An O atom (neighbours Zn at 1.90 Å (which has 3 O), Zn at 1.95 Å (4 O), Zn at 1.98 Å (4 O), Zn at 2.09 Å (4 O); 2.61 Å from the defect) at an O vacancy (charge +2; the missing O was bonded to 2 In and 2 Zn; nearest metals Zn at 2.1 Å, In at 2.2 Å, In at 2.6 Å, Zn at 2.8 Å and Zn at 3.1 Å) in amorphous In-Ga-Zn oxide (In:Ga:Zn = 5:1:6) (1 eV broadening, energy scale calibrated to ZnO's measured peak) was studied in r2SCAN with half a core hole (remark: such values missed their lab check; a learned potential made the glass), where its onset energy of the oxygen K-edge NEXAFS spectrum at the 0.25 Mb level equals 531.97 eV, its E_centroid (O K-edge XAS, 528–548 eV) equals 538.65 eV, its O K-edge XAS peak position (1st of 2 peaks) equals 535.6 eV and its absorption peak position E_peak at the O K edge (peak 2 of 2) equals 538.8 eV.